Task: estimate the r2SCAN meta-GGA result for F$_{O}$ (next to 1 W) in WO$_3$ (tungsten trioxide) [P$\bar{4}$2$_1$m] (1 out of 24).
Answer: a-axis length 7.541 Å, cell parameter along the c axis 3.912 Å, avg. dopant–NN distance 1.995 Å and relative change in mean atomic volume -0.307 %

Q: What does r2SCAN meta-GGA give for ordered Cs$_{0.25}$Rb$_{0.75}$H [Pm$\bar{3}$m]?
A: The bulk modulus B is 11 GPa.

Task: estimate the DFT (PBEsol) result for the (11-20) surface of Ga3PAs2 [P3m1] (5.9 Å film).
Answer: ionization potential 5.14 eV

Q: What does PW91 give for a (10$\bar{1}$0) slab of wurtzite cadmium telluride [P6$_3$mc] (film 4.0 angstroms in thickness)?
A: The ionization potential is 5.36 eV.
Experimentally, CdTe (F-43m) has an ionisation energy of 5.8 eV.